[r²SCAN] cubic cadmium zirconium fluoride (CdZrF6) (Fm-3m, No. 225): ΔH_f = -3.4 eV atom⁻¹
[r²SCAN] Th2Zn17-type Sm2Fe17N3: ΔH_f = -0.3 eV atom⁻¹